Simulation summary

r²SCAN predicts that a (210)-oriented surface of Ru2 Sn1 U2 in P4/mbm, no. 127 (remark: perhaps lowered by a distortion) has a surface energy σ of 1.27 J/m².

r²SCAN gives Al1 Pt2 Tb1 in Pnma, no. 62 a G-modulus of 36 GPa and a modulus of elasticity of 97 GPa.

r²SCAN predicts that a (10-12)-oriented surface of Ba1 O9 Si3 Ti1 in P-6c2, no. 188 (remark: may be polar) has a surface energy σ of 1.27 J/m².

r²SCAN predicts that Ir1 O4 Rb4 in C2/m, no. 12 has a formation energy of -1.34 eV per atom.